formula, symmetry, theory, hole effective density of states (Nv) at 300 K [per cm³], spacing between the uppermost valence band and the next one of like spin [eV], energy offset to the valence-band maximum of the other spin channel [eV]
Mo4V8Ga3S24, No. 1, r2SCAN, 5.9e+20, 0.10, 0.04